Q: What does DFT-PBE give for ZrCrB4 (space group Cmmm, No. 65) (without spin polarization)?
A: The bulk modulus is 255 GPa.

Task: estimate the r²SCAN+rVV10 result for BiCuSe2 (space group R-3m, No. 166).
Answer: bulk modulus 75 GPa

Task: estimate the DFT-PBE result for Cr2O(PO4) (space group I41/amd, No. 141).
Answer: bulk modulus 156 GPa

Q: What does DFT-PBE give for Ta6SnSb (space group Pm-3)?
A: The bulk modulus is 184 GPa.